Calculations on orthorhombic Cs3RbSr2Ca2As4 (Fmm2, No. 42) with PBEsol (remark: doubtful) yield a static dielectric constant ε_0 of 14.
With r2SCAN, we obtain for Ag2Al2S3Se (C2) a static dielectric constant ε_0 of 8.
With r2SCAN+D3(BJ), we obtain for trigonal KGeO6I (P312, No. 149) (under uniaxial strain of +2.4% in the [1-100] direction) a static dielectric constant ε_0 of 7.
Calculations on Rb4HICl2 (Cmmm) with r2SCAN yield a static dielectric constant ε_0 of 6.
With PBEsol, we obtain for rhombohedral NaLi2SbBr6 (R-3, No. 148) (lattice parameters set to NaLi2AsBr6 values) a static dielectric constant ε_0 of 10.
With r2SCAN, we obtain for Bi2TlO4F (C2/m) a static dielectric constant ε_0 of 39.
With r2SCAN+D3(BJ), we obtain for tetragonal SrCa3S4 (P4/mmm, No. 123) a static dielectric constant ε_0 of 11.
With r2SCAN, we obtain for tetragonal Ti2Rh2AsP (P-4m2, No. 115) (lattice parameters set to Zr2Rh2AsP values) (remark: doubtful) a static dielectric constant ε_0 of 29.
Calculations on rhombohedral Ga3BP4 (R3m, No. 160) (under uniaxial strain of +2% in the [0001] direction) with r2SCAN (remark: doubtful) yield a static dielectric constant ε_0 of 11.
Calculations on hexagonal LiSrP (P-6m2, No. 187) with GAM (remark: doubtful) yield a static dielectric constant ε_0 of 28.
With PBEsol+U+D3(BJ)-ATM, we obtain for cubic Zn6ZrO8 (Fm-3m, No. 225) a static dielectric constant ε_0 of 24.
Calculations on cubic Sr2MgMoO6 (Fm-3m, No. 225) with PBEsol yield a static dielectric constant ε_0 of 37.
Calculations on orthorhombic Ba3Br2Cl4 (Amm2, No. 38) with r2SCAN+D3(BJ)-ATM yield a static dielectric constant ε_0 of 12.
Calculations on Cs2PbF6 (P-3m1) (at 1.5 GPa) with r2SCAN yield a static dielectric constant ε_0 of 6.
With r2SCAN+D3(BJ), we obtain for tetragonal CsKNa2Te2 (P4mm, No. 99) a static dielectric constant ε_0 of 8.
Calculations on triclinic Bi4O7 (P-1, No. 2) ((001)-plane biaxial strain: +2%) with PBEsol (remark: doubtful) yield a static dielectric constant ε_0 of 41.
With PBEsol, we obtain for cubic BeCd3S4 (P-43m, No. 215) ((001)-plane biaxial strain: +0.5%) a static dielectric constant ε_0 of 10.
Calculations on rhombohedral LiCdSeI (R3m, No. 160) with PBEsol yield a static dielectric constant ε_0 of 8.
Calculations on tetragonal Zn4O3S (I-42m, No. 121) with r2SCAN yield a static dielectric constant ε_0 of 10.
Calculations on rhombohedral ZnIn2SnO6 (R3, No. 146) (under uniaxial strain of +2.4% in the [0001] direction) with PBEsol (remark: doubtful) yield a static dielectric constant ε_0 of 15.
Calculations on cubic Zn4SiGeO8 (F-43m, No. 216) with PBEsol yield a static dielectric constant ε_0 of 13.
With SOGGA11, we obtain for ScInN2 (P4/nmm) (remark: doubtful) a static dielectric constant ε_0 of 33.
With LDA+U, we obtain for Rb3VO4 (I-42m) a static dielectric constant ε_0 of 7.
Measurements on ZnTiO3 (R-3) find a static permittivity of 19 (ceramic, at 10 GHz). With r2SCAN+D3(BJ)-ATM, we obtain for hexagonal ZnTiO3 a static dielectric constant ε_0 of 24.
In experiments on unstrained Pb3O4 (P42/mbc), the static permittivity is 17.8. With PBEsol, we obtain for orthorhombic Pb3O4 (Pbam, No. 55) ((100)-plane biaxial strain: +0.75%) a static dielectric constant ε_0 of 27.
With r2SCAN, we obtain for KP3 (I4/mcm) (on the lattice of RbP3) a static dielectric constant ε_0 of 9.
Calculations on hexagonal SrPtO3 (P6322, No. 182) with PBEsol yield a static dielectric constant ε_0 of 10.
As measured, unstrained MgTe (β, wurtzite, P63mc) has a static permittivity of 6.1. Calculations on wurtzite MgTe (P63mc, No. 186) (under +1.5% shear between [11-20] and [1-100]) with PBEsol yield a static dielectric constant ε_0 of 8.
With r2SCAN, we obtain for tetragonal SiGe3O8 (P-4, No. 81) a static dielectric constant ε_0 of 5.
With r2SCAN+D3(BJ), we obtain for monoclinic MgGeP2O8 (C2/m, No. 12) (+2% axial strain along [001] at fixed cross-section) a static dielectric constant ε_0 of 9.
As measured, unstrained GaN (P63mc) has a static permittivity of 9 (300 K). With r2SCAN, we obtain for wurtzite GaN (P63mc) (+1% biaxial strain in the (10-10) plane) a static dielectric constant ε_0 of 10.
With r2SCAN, we obtain for monoclinic Zn6S2Te3Se (Cm, No. 8) (remark: doubtful) a static dielectric constant ε_0 of 10.